Calculated properties

| Formula | Symmetry | System | Functional | Remark | Result |
|---|---|---|---|---|---|
| B4C | Cm | arsenic interstitial | r2SCAN with HSE06 band edges | a lower state may be missing | zero-phonon line (ZPL) for electron capture at q = 0 1.95 eV; Franck–Condon relaxation energy on electron trapping by the 0 charge state 0.87 eV; emission linewidth at 300 K for electron capture by the 0 charge state 0.56 eV |
| β-phase Si3N4(0001) covered by 6.0 OH and 6.0 NH per nm² | - | reaction Ru(cymene)(chd) → Ru(cymene)* + chd (Ru(cymene)(chd) = (1,3-cyclohexadiene)(p-cymene)ruthenium), 1.50 nm² supercell | HSE06-D3(BJ)//r2SCAN+rVV10 | not checked against measurements; the slab has a lower form | reaction energy from the separated reactants to the separated products 2.47 eV |
| amorphous mixed oxide of indium, gallium and zinc in the atomic proportions 2:3:1 | - | O vacancy holding one H (charge 0; as H on metal; the missing O was bonded to 2 In, 1 Ga and 1 Zn; nearest metals In at 1.9 Å, In at 2.0 Å, In at 2.6 Å, In at 2.8 Å and Ga at 3.4 Å) | r2SCAN | not checked against measurements; a learned potential made the glass; this form is never the stable one in HSE06 | overall ESR hyperfine broadening from In, Ga and H nuclei (standard deviation σ) 223.6 mT; standard deviation of the full EPR spectrum due to In, Ga and H hyperfine splittings excluding the largest-contributing nucleus 84.9 mT; participation ratio (PR) of the spin density as a fraction of a roughly 170-atom cell 0.055 |
| second transition state in the aqueous cleavage of the Si-N bond of Si(NH2)2-NH in the ring Si(NH2)2NH(SiH2NH)2 (a cluster model of silicon nitride) by OH⁻ | - | 3 further explicit waters, etchant at 1 mol/L, associative path; at this point: H transfer | ωB97M-V/SMD//B3LYP-D4 | - | Si-N Wiberg bond order (bond to the leaving group) 0.73; central Si atomic charge (IAO) 1.70 e; IAO charge on the leaving N -1.18 e |